α-cristobalite SiO2(101) with 4.9 F per nm², surface O atom (bonded to Si, and to O of the adsorbate; 2.5 Å below the adsorbate-free surface's top heavy atom) beside adsorbed atomic O, coverage 0.61 per nm² by r²SCAN ΔSCF on r²SCAN+rVV10 geometries (remark: its lab check passed, but had no case like this; a bond of the surface opens; less sure, as electrons probably drifted into a level that the hole pulls down) => core-level O 1s binding energy (from the vacuum level of the adsorbate-free surface, calibrated to one measured line) 540.30 eV, core-level O 1s binding-energy shift (relative to the substrate's own line) 1.32 eV, final-state (screening) part of the O 1s shift (relative to the substrate's own line) -0.17 eV
clean beta-phase Ga2O3(010) substrate after SiHCl3 adsorption, intact molecule, surface coverage 0.73 nm^-2 by r²SCAN+rVV10 (remark: the surface is metastable, as it has a lower form; at best metastable, as a reacted form is lower in r2SCAN+rVV10) => net Bader charge on the adsorbate 0.28 e, vacuum level shift on adsorption 0.76 eV
pristine tetragonal SrTiO3(001) with TiO2 termination, etch step COF2(g) → COF (on 1 O and 1 Ti) + F (on 1 Ti) (COF2 breaking its C-F bond), 1.21 nm^2 surface supercell by ωB97M-V//r²SCAN+rVV10 (remark: not checked against measurements) => reaction energy (from the separated reactants to the product) -3.04 eV
MoF6* + Al* → MoF5* + AlF* on Mo(110) by harmonic transition-state theory on rev-vdW-DF2 (remark: this method missed its lab check on barriers; an adsorbed state has a lower form, perhaps behind a barrier; the barrier may be too low, as DFT didn't follow the whole path) => log10 of the forward rate constant in s⁻¹ (200 °C, per site at unit coverages) 10.2, log10 of the forward rate constant in s⁻¹ (300 °C, per site at unit coverages) 10.6, log10 of the forward rate constant in s⁻¹ (400 °C, per site at unit coverages) 10.9
pair of neutral Nb and W atoms in vacuum, lowest electronic state found, relative to the separated-atom limit by scalar-relativistic CCSD(T) (remark: not checked against measurements; lacks spin-orbit coupling, which matters here) => interaction energy (1.8 Å apart) -3.244 eV
diamond cubic Si (#227), C at a substitutional site neighboring interstitial N (C_Si–N_i), charge 0, C1 symmetry, local vibrational mode: the highest of 5 by PBEsol at r²SCAN's lattice => harmonic wavenumber (64-site cell, one k-point) 843 cm-1
an isolated pair of neutral B and Au atoms, lowest electronic state found, positive if the Au end is positive by scalar-relativistic r²SCAN => dipole moment (0.2 Å apart) -0.59 D, dipole moment (0.25 Å apart) -0.92 D, dipole moment (0.3 Å apart) -1.29 D, dipole moment (0.35 Å apart) -1.31 D, dipole moment (0.4 Å apart) -1.12 D, dipole moment (0.45 Å apart) -0.99 D
amorphous indium zinc oxide with an atomic In:Zn ratio of 2:1, Zn atom (bonded to 4 O; 3.39 Å from the defect) at an O vacancy holding two H (charge +2; as one H on metal and a hydroxyl; the missing O was bonded to 2 In and 2 Zn; nearest metals In at 2.0 Å, Zn at 2.1 Å, In at 2.7 Å, Zn at 3.3 Å and Zn at 3.4 Å) by HSE06 on r²SCAN geometries (remark: such values missed their lab check; a learned potential made the glass) => quadrupole coupling C_Q of ⁶⁷Zn 32.1 MHz
W at the coincidence interface of Mo(110) with N-terminated TiN(111), one solute atom per 0.98 nm², matched at 14:13 surface cells, rotated by 0.8°, TiN strained by 0.2% and -2.7% by PBEsol (remark: not checked against measurements; an idealized interface, with no sites tried inside the TiN) => segregation energy from a substitutional site in bulk Mo (negative if bound) (most stable site) 0.01 eV
amorphous WO3 with 4.1 OH per nm² (a model of tungsten's native oxide), reaction C2H3O2* + H2O → AcOH + OH* at a full inhibitor layer of acetic acid (bound by AcOH + OH* → C2H3O2* + H2O; 3.4 per nm²), 1.46 nm² cell, gas at 10 Pa by transition-state theory on HSE06-D3(BJ)//r²SCAN+rVV10 (remark: r2SCAN+rVV10 missed its lab check on layers' densities and losses; one patch of a glass that a learned potential made; other bonds change too) => Arrhenius activation energy of desorption of the gaseous product (250 °C) 0.36 eV, log10 of the rate constant of desorption of the gaseous product in s⁻¹ (250 °C) 12.7
the gas-phase reaction PtO2 → PtO + O by ωB97M(2)//PBE0-D3(BJ) (remark: not checked against measurements) => reaction enthalpy at 298 K 508.3 kJ/mol
4H-SiC (P63mc), P on C's site next to interstitial C, 4H polytype, charge -1, on the C site with 4 Si at 1.88 to 1.90 Å, atom: C with 1 C at 1.47 Å and 3 Si at 1.70 to 1.93 Å, part of the defect by PBEsol ΔSCF on r²SCAN geometries (remark: such values missed their lab check; less sure, as charge may have moved towards the hole) => core-level C 1s binding-energy shift (relative to the mean over C's sites in the perfect crystal) -2.09 eV
[MoOF4(OH)]2- in aqueous media, octahedral structure, 2S + 1 = 2 by ωB97M-V/SMD//B3LYP-D4 with no outer waters => intrinsic atomic orbital charge on Mo 1.92 e, mean intrinsic atomic orbital charge per F ligand -0.68 e, intrinsic atomic orbital charge on the oxo ligand -0.66 e, intrinsic atomic orbital charge on the hydroxide ligand -0.54 e, intrinsic atomic orbital charge on the most positive H 0.382 e, spin population on Mo 0.95
ZnInGaO4 (#160), In-site Ir (Ir_In) by r2SCAN => distance from the Ir atom to its nearest neighbour, O (charge 0) 2.10 Å, displacement of the Ir atom from the lattice site (charge 0) 0.01 Å
the reaction Mo((CH3)3CNH)((CH3)3CN)(NH2)* + H* → Mo((CH3)3CN)(NH2)* + (CH3)3CNH2* on Mo/N-terminated β-Mo2N(001) by harmonic transition-state theory on optB88-vdW//rev-vdW-DF2 (remark: the same calculation in rev-vdW-DF2 missed its lab check on barriers; the program warned about an electronic state; the saddle is only one stage's, and another may be higher; DFT didn't follow the whole path) => log10 of the forward rate constant in s⁻¹ (200 °C, per site at unit coverages) -9.0, log10 of the forward rate constant in s⁻¹ (300 °C, per site at unit coverages) -5.1, log10 of the forward rate constant in s⁻¹ (400 °C, per site at unit coverages) -2.3, log10 of the backward rate constant in s⁻¹ (300 °C, per site at unit coverages) -4.0
Ru/1H-WSe2 free-standing monolayer with a four-Se vacancy cluster made of two adjacent empty columns (one Ru atom) by rev-vdW-DF2 on r²SCAN+rVV10 geometries (remark: the same calculation in r2SCAN+rVV10 missed its lab check) => binding energy (at its deepest site, against the free atom, positive if bound) 5.44 eV, energy relative to the free atom (at the transition state for passing through) -5.35 eV, energy relative to an adatom on the pristine sheet (at its deepest site) -2.93 eV, energy relative to an adatom on the pristine sheet (at the transition state for passing through) -2.84 eV
pair of neutral Co and Ag atoms in vacuum, lowest electronic state found, relative to the separated-atom limit by scalar-relativistic r²SCAN (remark: not checked against measurements) => interaction energy (0.7 Å apart) 576.1 eV, interaction energy (0.8 Å apart) 338.0 eV, interaction energy (0.9 Å apart) 208.2 eV
H-covered AlN(000-1), reaction Ga(CH3)3(g) + H* → Ga(CH3)2* + CH4(g) (exchange with a surface group; the molecule's C atom bonds to the surface group's H atom, and the rest of the molecule stays on the surface) at a surface N atom, H on three top atoms in four, 1.00 nm² cell by HSE06-D3(BJ)//r²SCAN+rVV10 (remark: not checked against measurements; includes a rearrangement after desorption) => desorption energy of the gaseous product -0.09 eV
amorphous Ta2O5 with 4.7 OH/nm², reaction O-H* + Ru(chd)(CO)3 → O-Ru(CO)3(chd·H)* (Ru(chd)(CO)3 = tricarbonyl(1,3-cyclohexadiene)ruthenium), 1.27 nm² surface unit cell, gas-phase pressure of 10 Pa by transition-state theory on optB88-vdW//r²SCAN+rVV10 (remark: r2SCAN+rVV10 missed its lab check on sticking probabilities; one patch of a glass that a learned potential made; other bonds change too; the product can fall back, so it assumes a further step that takes 1 s; the slab has a lower form; with estimated vibrations) => log10 of the net rate per site in s⁻¹, ignoring competing reactions (150 °C) -5.6, log10 of the net rate per site in s⁻¹, ignoring competing reactions (250 °C) -7.4, log10 of the net rate per site in s⁻¹, ignoring competing reactions (350 °C) -8.7, log10 of the net rate per site in s⁻¹, ignoring competing reactions (450 °C) -9.7
gaseous CuO, name: copper monoxide by ωB97M-V//ωB97X-D3(BJ) => O 2p share of the orbital emptied by vertical ionization 84 %, Cu 3d share of the orbital emptied by vertical ionization 13 %, root-mean-square radius of the orbital emptied by vertical ionization 1.1 Å
amorphous In-Ga oxide (In:Ga = 3:1), 54 In atoms, defect-free, quenched sample 4 by HSE06 on r²SCAN geometries (remark: such values missed their lab check, which had only other elements; a learned potential made the glass) => mean size of the quadrupole coupling C_Q of ¹¹⁵In (over all) 205 MHz, mean size of the quadrupole coupling C_Q of ¹¹⁵In (over the 20 bonded to 5 O) 247 MHz, mean size of the quadrupole coupling C_Q of ¹¹⁵In (over the 33 bonded to 6 O) 175 MHz
wurtzite CdS, Cd-site Cu (Cu_Cd) by HSE06 (remark: this charge state isn't settled) => distance from the Cu atom to its nearest neighbour, S (charge +2) 2.25 Å, displacement of the Cu atom from the lattice site (charge +2) 0.28 Å, distance from the Cu atom to its nearest neighbour, S (charge 0) 2.31 Å, displacement of the Cu atom from the lattice site (charge 0) 0.01 Å, distance from the Cu atom to its nearest neighbour, S (charge -1) 2.35 Å, displacement of the Cu atom from the lattice site (charge -1) 0.03 Å
pyridine adsorbed on Ir(111), with a quarter layer of O in fcc hollows (2×2), coverage 0.98 per nm², reacted: split into C5H4N (on Ir and O) and H (on Ir), 1 C-H bond opened by vdW-DF2 (remark: not checked against measurements; other products may be lower) => reactive adsorption energy from the gas (negative if exothermic) -1.26 eV
monoclinic HfO2 (P21/c), vacancy of O next to a vacancy of O, charge -1, spin 1/2, on the O site with 4 Hf at a mean 2.20 Å and the O site with 4 Hf at a mean 2.20 Å, about Ci symmetry, nucleus: Hf with 6 O at 2.04 to 2.26 Å, 3.32 Å from the atom with the most spin, mean of 2 alike by HSE06 => net spin on the atom (in its Voronoi cell) 0.061 electrons, net p spin on the atom (in its PAW sphere) 0.001 electrons, net d spin on the atom (in its PAW sphere) 0.043 electrons
aqueous-phase [Ti(C5H8NO2)(OH)3(H2O)], octahedral, singlet, ligand bound by 1 amine N and 1 carboxyl O; ligand, in any protonation state: L-prolinate by ωB97M-V/SMD//B3LYP-D4 with 12 explicit outer waters => total intrinsic atomic orbital charge on the outer waters -0.05 e
the gas-phase reaction Nb(OMe)5 + NH3 → Nb(NH2)(OMe)4 + MeOH by PBE0-D3(BJ) => magnitude of the transition state's imaginary frequency 892 cm-1, N-H distance in the transition state (breaking bond) 1.337 Å, Nb-O distance in the transition state (breaking bond) 2.264 Å, O-H distance in the transition state (forming bond) 1.159 Å, Nb-N distance in the transition state (forming bond) 2.201 Å
amorphous phase of In-Ga-Zn-O with 10:1:1 cation stoichiometry, O atom (bonded to 3 In and 1 Zn; 3.42 Å from the defect) at an O vacancy (charge 0; the missing O was bonded to 3 In; nearest metals In at 1.5 Å, In at 1.9 Å, In at 2.6 Å, In at 3.0 Å and In at 3.5 Å) by HSE06 on r²SCAN geometries (remark: such values missed their lab check; a learned potential made the glass) => quadrupole coupling C_Q of ¹⁷O 2.32 MHz
complex of Al(SiH3)(CH3)2 with SiH3Cl resulting from gas-phase silyl group transfer between Al(CH3)2Cl and Si2H6, spin singlet by PW6B95-D3(BJ)//ωB97X-D3(BJ) (remark: not checked against measurements) => enthalpy at 298 K relative to the separated reactants 49.6 kJ/mol
clean (111) surface of copper, reaction RuO4 → RuO3* + O* at a full inhibitor layer of methanesulfonic acid (bound by MeSO3H → CH3SO3* + ½ H2; 5.4 per nm²), less one molecule per cell,, 1.48 nm² surface unit cell, gas-phase pressure of 10 Pa by transition-state theory on rev-vdW-DF2//r²SCAN+rVV10 (remark: not checked against measurements; the inhibitors move aside, over an unknown barrier; the reference layer relaxed to a lower form; with estimated vibrations) => Arrhenius activation energy of the reaction from the adsorbed state (250 °C) 1.29 eV, log10 of the rate constant of the reaction from the adsorbed state in s⁻¹ (250 °C) 0.7, log10 of the reverse rate constant in s⁻¹ (250 °C) 9.8, log10 of the forward rate per site in s⁻¹, ignoring the reverse reaction (250 °C) -0.4
β-Si3N4(0001) with 6.0 NH2 and 6.0 NH per nm², reaction N-H* + SiH3(NSi2H6) → N-SiH2(NSi2H6)* + H2 (first ligand exchange), 1.50 nm² cell by ωB97M-V//r²SCAN+rVV10 with a CCSD(T) cluster correction (remark: r2SCAN+rVV10 missed its lab check on barriers; includes a rearrangement after desorption) => overall barrier (largest rise from any state to a later one, desorption included) 1.49 eV
amorphous In-Ga oxide (In:Ga = 2:1), O atom (neighbours Ga at 1.85 Å (which has 4 O), Ga at 1.86 Å (3 O), In at 2.14 Å (5 O); 3.01 Å from the defect) at an O vacancy (charge +1; the missing O was bonded to 1 In and 2 Ga; nearest metals Ga at 2.1 Å, Ga at 2.5 Å, In at 2.6 Å, In at 3.3 Å and Ga at 3.3 Å) by r2SCAN (remark: a learned potential made the glass; it may ionize in a larger cell; this form is never the stable one in HSE06) => net s spin on the atom (in its PAW sphere) 0.008 electrons, net p spin on the atom (in its PAW sphere) 0.027 electrons
amorphous gallium zinc oxide with an atomic Ga:Zn ratio of 1:5, Zn atom (neighbours O at 1.97, 1.98, 1.98 and 2.00 Å; nearest metal Zn at 2.79 Å; 3.03 Å from the defect) at interstitial H (charge 0; as H on metal; nearest metals Zn at 1.7 Å, Zn at 1.7 Å, Ga at 2.9 Å, Zn at 3.0 Å and Zn at 3.1 Å) by HSE06 on r²SCAN geometries (remark: a learned potential made the glass; the structure isn't a minimum in HSE06; the isotropic part lacks core polarization; this form is never the stable one in HSE06) => isotropic ⁶⁷Zn hyperfine coupling -9.8 MHz, principal ⁶⁷Zn hyperfine value (smallest in size) -8.8 MHz, principal ⁶⁷Zn hyperfine value (middle in size) -9.7 MHz, principal ⁶⁷Zn hyperfine value (largest in size) -10.9 MHz